Calculated properties

Within DFT-HSE06, TlCrSnS<sub>4</sub> (Pm) is found to have a calculated band gap of 1.2 eV.
Ca3Pt2Au (Cmmm) was studied in DFT-r2SCAN, where its unscreened plasma energy of free electrons equals 5.13 eV, its least unscreened plasma energy over polarisations equals 4.92 eV, its lowest plasmon equals 10.99 eV, its plasmonic quality −ε1/ε2 at 633 nm equals 0.99, its sunlight absorbed by an opaque piece equals 35 % and its daylight through a 10 nm film equals 33 %.
Within r²SCAN+rVV10, KNp<sub>2</sub>Cl<sub>8</sub> (P-1) is found to have a net moment of 0.6 μB per atom.
Cs<sub>3</sub>Cd<sub>2</sub>Cl<sub>4</sub>F<sub>3</sub> (Imm2) was studied in r²SCAN+rVV10, where its field gradient Vzz (Cd) equals 3.85 ×10²¹ V/m² and its field gradient's asymmetry (Cd) equals 0.61.